{"formula": "NiAs-type CrSb", "sg": "P63/mmc", "case": "(11-20) surface, 4.0 Å film", "xc": "DFT (PBE)", "mean nearest-neighbor separation [angstrom]": 2.704, "film thickness t from the outermost nuclear positions [angstrom]": 2.927, "smallest interatomic separation [angstrom]": 2.704}